When the Ti$_3$AgTe$_6$(11$\bar{2}$0) surface (space group R$\bar{3}$, no. 148) (film thickness 6.6 Å) is calculated with PET-OMAD-S (machine-learned potential), the surface energy σ is 0.46 J/m^2.
When the (100) surface of Ti2TaGe2 (space group P4/mbm) (6.8 Å film) is calculated with PBEsol, the surface energy σ is 2.57 J/m^2.